DFT results

| Crystal | Space group | System | Theory | Lowest optical-branch frequency at the BZ center (negative for an imaginary mode) [cm-1] |
|---|---|---|---|---|
| Fe$_{3}$Ni$_{4}$Hg | Pmmm | - | PET-OMat-S (machine-learned potential) | 90.98 |
| ZrNbCN | P4/mmm | +2.4% biaxial strain in the (001) plane | PET-OMat-S (machine-learned potential) | 188.5 |
| HgZnS2 | P63mc | +1.6% uniaxial strain along [11-20] | Stillinger-Weber (force field) | 39.14 |
| Mo$_{6}$C$_{5}$ | C2/m | - | PET-OMat-S (machine-learned potential) | 73.80 |